1. surface obtained by adding 3.4 HCl units per nm² to clean Si(100) with p(2×2) dimer buckling, recoil ejection of SiCl from the surface, one run with SiCl recoiling as a unit at an initial 10.13 eV along the outward normal, bound to the surface by 3 Si–Si bonds, its Si starting 1.95 Å below the uppermost atom, 1.18 nm² supercell at 0 K: r2SCAN molecular dynamics outward z-displacement of SiCl at time 9.46 fs 0.52 Å, outward z-displacement of SiCl at time 19.58 fs 1.02 Å, outward z-displacement of SiCl at time 32.64 fs 1.55 Å, outward z-displacement of SiCl at time 47.73 fs 2.05 Å, outward z-displacement of SiCl at time 65.33 fs 2.55 Å, outward z-displacement of SiCl at time 85.13 fs 3.01 Å
2. Si0.5Ge0.5(100)-(2×1), with one Cl on each dimer atom, recoil ejection of SiCl from the surface, kick along the outward normal to the group SiCl as a whole, which has 1 Si-Si and 2 Si-Ge bonds to the surface and whose Si lies 2.05 Å below the highest atom, 1.22 nm² cell at 0 K, one trajectory after a recoil of 7.958 eV: r2SCAN molecular dynamics outward z-displacement of SiCl at time 125.78 fs 3.52 Å, outward z-displacement of SiCl at time 156.07 fs 4.02 Å, outward z-displacement of SiCl at time 190.86 fs 4.53 Å